DFT results

Cd₂Ca₃Sr₃ in P4/mmm, tetragonal; r2SCAN; mean atomic volume: 40 A^3/atom
VTaSi in I4/mmm, tetragonal; r2SCAN; mean atomic volume: 15 A^3/atom
Cs₃SeS₂ in P31m, trigonal; r2SCAN+rVV10; mean atomic volume: 40 A^3/atom
In3Sb2As in I-4m2; r2SCAN+rVV10; mean atomic volume: 32 A^3/atom